Computed values

* ZnGeN₂ (zinc germanium dinitride) (R3m), S substituting for N (S_N) (next to 3 Ge and 1 Zn), 1/14 substitution: DFT (LDA) (remark: doubtful: it includes the strain energy of another functional's geometry) ΔE_sub 1.6 eV
* In2Ga2S3Te (Cm), sheet, 2 layers: PET-OMAD-S+D3(BJ) (machine-learned potential) cleaving energy 0.4 J/m²